Relaxed structures from a DFT study of interstitial V at the 30° Shockley partial in Si (Fd-3m)

They can include metastable forms and reference structures, such as a clean host or a free molecule. Learned potentials proposed many of the starting structures, and made any amorphous part.

The defect in the dipole's cell (Si576V, charge +2, net moment 3 μB), relaxed in r2SCAN:
577
Lattice="20.5541 -18.8822 0.9265 19.5229 18.8822 -0.7957 0 0 15.3992" pbc="T T T"
Si 12.003 9.017 -0.337
Si 27.568 9.824 -0.266
Si 16.502 5.888 -0.152
Si 25.383 6.67 -0.177
Si 25.364 9.019 -0.186
Si 14.238 9.804 -0.203
Si 14.26 12.173 -0.202
Si 16.55 3.531 -0.085
Si 23.225 3.531 -0.074
Si 23.173 5.883 -0.127
Si 18.727 6.665 -0.124
Si 18.711 9.021 -0.14
Si 20.934 9.804 -0.135
Si 20.942 12.161 -0.107
Si 16.506 12.949 -0.115
Si 23.161 12.948 -0.132
Si 16.576 15.307 -0.064
Si 23.196 15.303 -0.067
Si 21.018 2.741 -0.048
Si 18.816 16.111 -0.02
Si 12.378 -0.412 0.14
Si 18.911 -0.397 0.082
Si 14.55 0.388 0.068
Si 21.115 0.388 0.06
Si 25.748 -2.741 0.249
Si 12.421 -2.779 0.266
Si 28.067 -6.658 0.41
Si 10.288 -6.036 0.435
Si 10.283 -3.727 0.436
Si 30.312 -3.399 0.381
Si 30.311 -5.843 0.488
Si 8.049 -6.727 0.555
Si 5.879 -2.774 0.67
Si 32.628 -2.654 0.759
Si 5.953 -0.394 0.849
Si 3.789 0.409 0.94
Si 39.56 -0.404 1.064
Si 37.373 0.408 1.11
Si 4.064 2.763 1.163
Si 6.333 3.525 1.244
Si 32.837 -0.337 1.281
Si 6.371 5.89 1.319
Si 33.12 3.614 1.43
Si 33.136 5.954 1.478
Si 8.623 6.633 1.519
Si 30.911 2.885 1.647
Si 28.701 6.719 1.607
Si 28.689 9.057 1.63
Si 10.875 9.753 1.585
Si 9.185 -0.626 1.716
Si 10.949 2.692 1.681
Si 13.139 5.875 1.68
Si 26.507 5.897 1.736
Si 15.363 9.028 1.735
Si 24.256 9.798 1.749
Si 13.173 3.512 1.762
Si 26.547 3.544 1.785
Si 19.844 5.88 1.81
Si 15.369 6.665 1.758
Si 22.061 6.663 1.799
Si 22.04 9.015 1.786
Si 17.595 9.806 1.782
Si 24.256 12.146 1.774
Si 17.613 12.164 1.81
Si 19.842 12.952 1.828
Si 28.846 -0.366 1.932
Si 24.473 0.394 1.936
Si 17.679 2.744 1.862
Si 24.349 2.747 1.85
Si 19.896 3.526 1.867
Si 19.893 15.308 1.899
Si 22.118 16.107 1.882
Si 15.595 -0.4 2.042
Si 22.269 -0.399 1.976
Si 11.245 0.366 2.038
Si 17.8 0.392 2.004
Si 17.97 -16.106 2.093
Si 20.196 -15.316 2.077
Si 20.24 -12.959 2.15
Si 20.173 -3.535 2.113
Si 15.724 -2.753 2.129
Si 22.389 -2.751 2.118
Si 15.824 -12.153 2.203
Si 22.47 -12.179 2.167
Si 15.821 -9.805 2.229
Si 22.481 -9.82 2.196
Si 18.037 -9.024 2.192
Si 24.714 -9.045 2.244
Si 18.012 -6.671 2.18
Si 24.69 -6.685 2.223
Si 13.57 -5.905 2.243
Si 20.229 -5.889 2.17
Si 13.526 -3.552 2.192
Si 26.888 -3.541 2.212
Si 11.388 -9.064 2.348
Si 26.919 -5.898 2.304
Si 9.17 -2.885 2.328
Si 29.106 -2.699 2.308
Si 30.9 0.626 2.268
Si 29.176 -9.866 2.402
Si 11.375 -6.726 2.371
Si 31.44 -6.761 2.48
Si 6.943 -5.958 2.499
V 31.465 -4.281 2.493
Si 6.961 -3.619 2.546
Si 33.717 -5.907 2.652
Si 33.831 -3.491 2.726
Si 7.257 0.363 2.697
Si 36.093 -2.744 2.814
Si 2.72 -0.407 2.859
Si 0.532 0.403 2.91
Si 36.309 -0.39 3.039
Si 34.14 0.397 3.134
Si 7.477 2.704 3.152
Si 34.206 2.779 3.308
Si 32.029 6.719 3.423
Si 9.747 3.428 3.538
Si 29.794 3.721 3.541
Si 9.751 5.819 3.48
Si 29.789 6.029 3.542
Si 11.99 6.633 3.581
Si 12.006 9.014 3.555
Si 14.235 9.817 3.643
Si 27.583 9.81 3.584
Si 14.318 2.735 3.729
Si 27.657 2.77 3.708
Si 16.496 5.883 3.699
Si 23.183 5.882 3.721
Si 18.722 6.663 3.726
Si 25.394 6.673 3.669
Si 18.71 9.02 3.71
Si 25.37 9.023 3.663
Si 20.934 9.805 3.714
Si 14.255 12.193 3.69
Si 20.948 12.162 3.741
Si 23.17 12.949 3.715
Si 16.504 12.953 3.736
Si 27.692 0.398 3.832
Si 21.026 2.742 3.8
Si 16.543 3.525 3.766
Si 23.233 3.528 3.774
Si 16.566 15.308 3.834
Si 23.218 15.307 3.779
Si 18.803 16.112 3.838
Si 18.954 -0.395 3.919
Si 25.519 -0.396 3.909
Si 14.437 0.385 3.949
Si 21.158 0.39 3.898
Si 21.278 -16.112 3.995
Si 16.892 -15.307 4.044
Si 23.521 -15.322 4.022
Si 19.053 -2.748 4.028
Si 12.225 -0.43 4.048
Si 16.92 -12.951 4.11
Si 23.573 -12.963 4.096
Si 19.14 -12.169 4.084
Si 19.143 -9.813 4.114
Si 21.367 -9.033 4.119
Si 21.343 -6.677 4.104
Si 16.901 -5.89 4.106
Si 23.568 -5.898 4.134
Si 16.846 -3.538 4.053
Si 23.52 -3.543 4.063
Si 12.414 -2.775 4.123
Si 25.74 -2.741 4.102
Si 25.816 -12.193 4.163
Si 12.509 -9.831 4.244
Si 25.833 -9.826 4.184
Si 14.713 -9.027 4.164
Si 14.691 -6.678 4.156
Si 28.076 -9.056 4.307
Si 28.061 -6.677 4.25
Si 10.245 -5.915 4.292
Si 10.224 -3.555 4.3
Si 8.046 -6.726 4.407
Si 30.301 -5.878 4.395
Si 30.263 -3.427 4.414
Si 5.92 -2.793 4.513
Si 6.133 -0.432 4.636
Si 32.633 -2.733 4.672
Si 3.927 0.391 4.744
Si 30.934 0.623 4.718
Si 32.983 -0.392 5.018
Si 39.502 -0.403 4.957
Si 37.313 0.406 5.03
Si 4.084 2.754 5.003
Si 6.347 3.516 5.078
Si 6.382 5.884 5.162
Si 33.136 3.619 5.255
Si 33.142 5.957 5.324
Si 30.935 2.876 5.375
Si 8.629 6.638 5.367
Si 10.87 9.827 5.439
Si 10.922 2.678 5.546
Si 13.13 5.863 5.538
Si 28.697 6.722 5.505
Si 28.688 9.059 5.504
Si 13.158 3.496 5.617
Si 26.541 3.544 5.634
Si 26.502 5.898 5.591
Si 15.361 6.661 5.606
Si 22.063 6.662 5.645
Si 15.359 9.027 5.583
Si 22.04 9.014 5.634
Si 17.594 9.802 5.631
Si 24.254 9.795 5.598
Si 24.251 12.143 5.628
Si 28.982 -0.331 5.694
Si 17.684 2.745 5.708
Si 24.344 2.746 5.708
Si 19.899 3.527 5.713
Si 19.846 5.881 5.657
Si 17.615 12.161 5.66
Si 19.844 12.951 5.673
Si 19.9 15.308 5.745
Si 22.128 16.107 5.722
Si 15.63 -0.4 5.847
Si 17.826 0.393 5.824
Si 24.44 0.393 5.832
Si 20.189 -15.315 5.936
Si 22.244 -0.401 5.854
Si 17.96 -16.107 5.956
Si 20.236 -12.958 6.004
Si 15.828 -12.15 6.049
Si 22.466 -12.174 6.021
Si 22.482 -9.815 6.048
Si 18.038 -9.023 6.044
Si 18.01 -6.671 6.034
Si 20.227 -5.89 6.023
Si 13.532 -3.555 6.041
Si 20.172 -3.536 5.964
Si 15.729 -2.753 5.97
Si 22.388 -2.753 5.97
Si 11.088 0.346 5.987
Si 15.822 -9.802 6.08
Si 24.717 -9.037 6.098
Si 24.706 -6.674 6.072
Si 13.575 -5.907 6.085
Si 26.885 -3.518 6.069
Si 11.388 -9.067 6.173
Si 11.378 -6.73 6.172
Si 26.942 -5.884 6.157
Si 29.098 -2.65 6.235
Si 29.197 -9.862 6.258
Si 31.46 -6.673 6.342
Si 9.143 -2.875 6.306
Si 6.937 -5.961 6.354
Si 6.943 -3.624 6.425
Si 33.698 -5.904 6.535
Si 33.745 -3.543 6.608
Si 36.002 -2.757 6.678
Si 2.783 -0.406 6.656
Si 0.592 0.401 6.723
Si 7.091 0.392 6.651
Si 36.159 -0.396 6.933
Si 9.141 -0.623 6.961
Si 33.951 0.419 7.043
Si 7.448 2.721 7.022
Si 34.161 2.785 7.163
Si 9.745 5.825 7.334
Si 32.031 6.72 7.271
Si 9.732 3.437 7.394
Si 29.851 3.55 7.38
Si 29.832 5.911 7.385
Si 11.983 6.643 7.431
Si 11.997 9.022 7.388
Si 27.568 9.824 7.434
Si 16.501 5.89 7.547
Si 25.383 6.669 7.52
Si 25.364 9.018 7.513
Si 14.235 9.804 7.498
Si 14.27 12.169 7.528
Si 27.839 0.429 7.639
Si 14.331 2.735 7.576
Si 27.659 2.774 7.555
Si 16.549 3.533 7.613
Si 23.225 3.53 7.625
Si 23.173 5.882 7.572
Si 18.727 6.666 7.575
Si 18.71 9.022 7.561
Si 20.933 9.805 7.564
Si 20.942 12.161 7.593
Si 23.161 12.947 7.567
Si 16.508 12.952 7.584
Si 23.195 15.303 7.634
Si 25.63 -0.393 7.731
Si 21.018 2.741 7.651
Si 16.566 15.311 7.658
Si 18.807 16.109 7.68
Si 21.292 -16.113 7.84
Si 12.379 -0.412 7.84
Si 18.912 -0.397 7.781
Si 14.55 0.388 7.768
Si 21.116 0.388 7.759
Si 16.864 -15.314 7.899
Si 23.532 -15.324 7.862
Si 23.58 -12.965 7.94
Si 19.132 -12.172 7.937
Si 16.838 -3.536 7.904
Si 23.52 -3.537 7.915
Si 19.046 -2.749 7.878
Si 16.909 -12.956 7.963
Si 25.822 -12.197 8.007
Si 19.143 -9.815 7.964
Si 25.84 -9.828 8.032
Si 14.707 -9.03 8.015
Si 21.367 -9.032 7.97
Si 14.681 -6.681 8.009
Si 21.35 -6.675 7.953
Si 16.891 -5.889 7.958
Si 23.576 -5.894 7.983
Si 12.421 -2.779 7.966
Si 25.742 -2.742 7.962
Si 12.494 -9.816 8.094
Si 28.082 -6.668 8.109
Si 10.288 -6.036 8.135
Si 10.283 -3.728 8.136
Si 28.078 -9.048 8.152
Si 30.315 -5.843 8.214
Si 30.339 -3.454 8.178
Si 8.048 -6.727 8.255
Si 5.879 -2.775 8.37
Si 32.603 -2.706 8.524
Si 5.953 -0.394 8.549
Si 3.79 0.409 8.64
Si 39.555 -0.406 8.765
Si 37.366 0.402 8.82
Si 4.065 2.763 8.863
Si 6.333 3.527 8.944
Si 32.821 -0.368 8.979
Si 6.375 5.891 9.019
Si 33.117 3.612 9.13
Si 33.135 5.951 9.177
Si 8.624 6.643 9.219
Si 30.908 2.881 9.349
Si 28.701 6.72 9.307
Si 28.689 9.057 9.33
Si 10.873 9.834 9.281
Si 9.185 -0.626 9.416
Si 10.949 2.692 9.381
Si 13.137 5.878 9.382
Si 26.505 5.9 9.435
Si 15.362 9.026 9.435
Si 24.255 9.797 9.448
Si 13.172 3.514 9.463
Si 26.545 3.548 9.486
Si 19.844 5.88 9.509
Si 15.368 6.665 9.458
Si 22.06 6.663 9.498
Si 22.04 9.015 9.486
Si 17.593 9.807 9.482
Si 24.254 12.146 9.474
Si 17.614 12.166 9.51
Si 19.842 12.953 9.527
Si 28.831 -0.371 9.642
Si 24.472 0.394 9.638
Si 17.679 2.745 9.561
Si 24.348 2.748 9.55
Si 19.896 3.526 9.566
Si 19.891 15.309 9.598
Si 22.116 16.107 9.582
Si 15.595 -0.399 9.742
Si 22.268 -0.399 9.676
Si 11.245 0.366 9.737
Si 17.8 0.393 9.703
Si 17.967 -16.111 9.795
Si 20.193 -15.317 9.777
Si 20.171 -3.535 9.813
Si 15.724 -2.753 9.828
Si 22.387 -2.751 9.818
Si 20.24 -12.96 9.85
Si 15.823 -12.154 9.903
Si 22.469 -12.179 9.867
Si 15.821 -9.805 9.929
Si 22.483 -9.82 9.897
Si 18.037 -9.024 9.892
Si 24.715 -9.042 9.944
Si 18.013 -6.672 9.879
Si 24.703 -6.681 9.923
Si 13.57 -5.904 9.942
Si 20.23 -5.889 9.87
Si 13.526 -3.552 9.892
Si 26.896 -3.53 9.92
Si 11.388 -9.063 10.048
Si 26.933 -5.891 10.003
Si 9.169 -2.886 10.027
Si 29.115 -2.697 10.011
Si 30.891 0.621 9.957
Si 29.199 -9.857 10.103
Si 11.375 -6.726 10.071
Si 31.456 -6.667 10.168
Si 6.942 -5.958 10.199
Si 6.961 -3.62 10.245
Si 33.701 -5.904 10.358
Si 33.756 -3.541 10.426
Si 7.257 0.364 10.397
Si 36.02 -2.768 10.512
Si 2.719 -0.407 10.558
Si 0.53 0.401 10.609
Si 36.294 -0.415 10.736
Si 34.131 0.39 10.824
Si 7.478 2.704 10.851
Si 34.203 2.77 11.005
Si 32.029 6.719 11.122
Si 9.747 3.43 11.237
Si 29.792 3.722 11.24
Si 9.752 5.822 11.177
Si 29.789 6.03 11.242
Si 11.996 9.028 11.231
Si 11.986 6.646 11.279
Si 14.233 9.81 11.346
Si 27.583 9.81 11.283
Si 14.317 2.735 11.428
Si 27.653 2.778 11.41
Si 16.496 5.883 11.399
Si 23.183 5.883 11.421
Si 18.722 6.663 11.426
Si 25.393 6.674 11.369
Si 18.71 9.02 11.408
Si 25.369 9.024 11.363
Si 20.933 9.806 11.414
Si 14.263 12.178 11.362
Si 20.947 12.163 11.441
Si 23.169 12.949 11.415
Si 16.502 12.954 11.436
Si 27.688 0.411 11.531
Si 21.025 2.743 11.5
Si 16.543 3.525 11.467
Si 23.233 3.529 11.474
Si 16.557 15.313 11.508
Si 23.217 15.307 11.477
Si 18.795 16.109 11.536
Si 18.953 -0.394 11.619
Si 25.519 -0.394 11.611
Si 14.437 0.385 11.649
Si 21.158 0.39 11.598
Si 21.278 -16.114 11.695
Si 16.887 -15.309 11.742
Si 23.52 -15.322 11.721
Si 19.053 -2.747 11.728
Si 12.225 -0.43 11.747
Si 16.918 -12.953 11.81
Si 23.574 -12.963 11.795
Si 19.138 -12.17 11.784
Si 19.143 -9.813 11.814
Si 21.367 -9.033 11.818
Si 21.346 -6.677 11.804
Si 16.901 -5.89 11.805
Si 23.572 -5.898 11.831
Si 16.846 -3.538 11.753
Si 23.515 -3.543 11.765
Si 12.415 -2.775 11.823
Si 25.731 -2.741 11.797
Si 25.817 -12.19 11.86
Si 12.509 -9.832 11.943
Si 25.839 -9.823 11.882
Si 14.713 -9.026 11.863
Si 14.691 -6.678 11.855
Si 28.079 -9.045 11.997
Si 28.089 -6.666 11.951
Si 10.244 -5.915 11.992
Si 30.324 -5.842 12.048
Si 10.224 -3.554 11.999
Si 30.355 -3.457 11.981
Si 8.046 -6.726 12.106
Si 5.919 -2.793 12.212
Si 32.634 -2.722 12.34
Si 6.133 -0.432 12.335
Si 3.927 0.391 12.443
Si 30.939 0.62 12.41
Si 32.988 -0.395 12.721
Si 39.498 -0.405 12.654
Si 37.307 0.402 12.716
Si 4.084 2.755 12.701
Si 6.347 3.517 12.777
Si 33.135 3.618 12.95
Si 6.383 5.886 12.859
Si 33.142 5.955 13.023
Si 30.935 2.871 13.07
Si 8.629 6.642 13.063
Si 10.87 9.839 13.127
Si 10.921 2.678 13.245
Si 13.129 5.865 13.231
Si 28.697 6.723 13.205
Si 28.689 9.059 13.204
Si 13.157 3.497 13.316
Si 26.54 3.548 13.336
Si 26.501 5.901 13.293
Si 15.362 6.658 13.308
Si 22.063 6.663 13.345
Si 15.36 9.022 13.279
Si 22.04 9.015 13.334
Si 17.593 9.801 13.331
Si 24.254 9.796 13.298
Si 24.251 12.144 13.328
Si 28.986 -0.333 13.383
Si 17.684 2.745 13.408
Si 24.343 2.748 13.409
Si 19.899 3.527 13.413
Si 19.846 5.881 13.356
Si 17.613 12.16 13.355
Si 19.843 12.951 13.375
Si 19.9 15.308 13.438
Si 22.128 16.107 13.422
Si 15.63 -0.4 13.546
Si 17.826 0.393 13.524
Si 24.439 0.394 13.532
Si 20.187 -15.315 13.634
Si 22.244 -0.4 13.555
Si 17.958 -16.111 13.652
Si 20.236 -12.958 13.702
Si 15.828 -12.151 13.748
Si 22.466 -12.174 13.719
Si 22.482 -9.815 13.747
Si 18.038 -9.023 13.743
Si 18.01 -6.671 13.733
Si 20.227 -5.889 13.722
Si 13.532 -3.555 13.741
Si 20.171 -3.536 13.666
Si 15.729 -2.754 13.67
Si 22.386 -2.752 13.671
Si 11.088 0.346 13.687
Si 15.822 -9.803 13.779
Si 24.716 -9.037 13.794
Si 24.707 -6.675 13.772
Si 13.575 -5.907 13.785
Si 26.942 -5.883 13.841
Si 26.89 -3.519 13.759
Si 29.113 -2.671 13.782
Si 29.198 -9.857 13.947
Si 11.388 -9.067 13.872
Si 11.379 -6.73 13.871
Si 31.46 -6.657 14.009
Si 9.143 -2.875 14.005
Si 6.937 -5.96 14.054
Si 6.943 -3.624 14.124
Si 33.7 -5.9 14.204
Si 33.753 -3.537 14.265
Si 7.091 0.392 14.35
Si 36.008 -2.754 14.365
Si 2.782 -0.406 14.355
Si 0.591 0.402 14.417
Si 36.163 -0.393 14.628
Si 9.141 -0.623 14.661
Si 33.959 0.431 14.727
Si 7.448 2.722 14.721
Si 34.163 2.794 14.862
Si 9.743 5.825 15.029
Si 32.031 6.719 14.97
Si 9.732 3.437 15.093
Si 29.852 3.548 15.075
Si 29.833 5.909 15.085
Si 11.984 6.636 15.128
Si 27.844 0.422 15.326
Si 14.331 2.735 15.274
Si 27.662 2.77 15.254
Si 25.632 -0.392 15.43
Si 21.293 -16.112 15.537
Si 16.867 -15.312 15.595
Si 23.533 -15.323 15.561
Si 23.581 -12.963 15.638
Si 19.133 -12.171 15.635
Si 16.838 -3.536 15.604
Si 23.523 -3.537 15.614
Si 19.045 -2.749 15.579
Si 16.91 -12.954 15.661
Si 25.825 -12.195 15.704
Si 19.143 -9.814 15.664
Si 25.839 -9.824 15.729
Si 14.707 -9.031 15.714
Si 21.367 -9.032 15.668
Si 14.681 -6.681 15.708
Si 21.348 -6.675 15.652
Si 16.891 -5.89 15.657
Si 23.574 -5.894 15.678
Si 12.494 -9.817 15.793
Si 28.082 -9.043 15.842
